Calculated properties

Task: estimate the r2SCAN result for the recoil ejection of SiF2 from the surface of (100) face of silicon, 2×1 reconstructed and covered with one hydrogen per dimer atom, after gaining 1.7 HF units per square nanometer (T = 0 K, supercell area 1.18 nm², outward normal recoil of the whole SiF₂ species, with its Si atom 1.38 Å deeper than the topmost atom and 2 Si–Si bonds to the surface) (remark: this method missed its lab check on differences between elements' cohesive energies).
Answer: E_removal (neutral SiF₂ to infinite separation, unrelaxed) 3.65 eV